Computed values

## CoPO4 [C2221]
r2SCAN+U results
total magnetic moment per atom: 0.0 μB per atom

## CdGaBO4 [I-4, No. 82]
r2SCAN results
formation enthalpy: -1.9 eV atom⁻¹

## NeWI3 [P-6]
r2SCAN+rVV10 results
formation enthalpy: 0.0 eV atom⁻¹

## AuBrF [Ibam, No. 72]
rev-vdW-DF2 results
formation enthalpy: -0.5 eV atom⁻¹